DFT results

Calculations on Si7Ge (P-43m) with HSE06 yield a calculated Eg of 1.00 eV.

Calculations on Rb3K3Hg3Te2Se (Imm2) with SevenNet-l3i5+D3(BJ) (machine-learned potential) (remark: doubtful: it relaxed to a cell whose proportions differ from the given one's by over 8%) yield an average volume per atom of 35.7 Å³ per atom.

With MS-PBEl, we obtain for SrNiSi2 (C2/m) an average volume per atom of 19.2 Å³ per atom.

With PET-OMat-S (machine-learned potential), we obtain for Ba3SrBr4I4 (I4mm) an average volume per atom of 39.1 Å³ per atom.